Simulation summary

DFT (PBE) gives a sheet of TiSnF8 (-1% biaxial strain in its plane) a mean distance to the nearest neighbour of 1.881 Å, a height between the outermost atoms of 3.798 Å, a shortest distance from F to its first shell of neighbours of 1.783 Å and a longest distance from F to its first shell of neighbours of 2.065 Å.
DFT (PBEsol) gives a nanosheet of NiRuCl6 (+1% in-plane biaxial strain) a mean distance to the nearest neighbour of 2.285 Å, a height between the outermost atoms of 2.513 Å, a shortest distance from Cl to its first shell of neighbours of 2.280 Å and a longest distance from Cl to its first shell of neighbours of 2.320 Å.